rev-vdW-DF2 run on the reaction Cu(P(CH3)3)(acac)* → Cu(acac)* + P(CH3)3* on Al-terminated θ-CuAl2(001) precovered with 16.4 H per nm², 1.83 nm² cell, acac: acetylacetonate (remark: the saddle has no imaginary mode on a rigid slab; the surface itself rearranges; the layer rearranges into a higher form than its reference, and a lower one may exist; may include a further rebuilding of the surface) finished: Cu–P distance in the transition state, breaking bond = 3.11 Å, q_Bader(ads) at the TS = -2.81 e, ZPE correction to the forward barrier = 0.00 eV